We ran rev-vdW-DF2 on a bilayer of α-In2Se3-type Ga2Te3 (fourfold side up) on α-In2Se3-type Ga2Te3 (fourfold side down) in AbBcA AcBbA stacking (sites lettered from the bottom, anions in capitals) (remark: not checked against measurements; rough, as the gap is nearly or fully closed; a layer's own planes slip at some shifts, so it may keep its form only by symmetry; sensitive to the choice of valence shells) and found that its E − E(AbBcA BaCcB) is 129.78 meV per unit cell and its vertical separation between the closest atomic planes of neighboring layers is 4.054 angstrom.